According to HISS, an N vacancy near the interface of SiO2 on Si3N4 (model 2) (distance to interface 2 = 4.9 Å, in a-Si$_{3}$N$_{4}$, Si coordination number 3) (remark: one site in one model; a metastable level in HSE06; the glass itself may hold the carrier; not converged with the cell's size; the same calculation in HSE06 missed its lab check) has a transition level above valence band of amorphous Si3N4 (-1/-2) of 4.92 eV.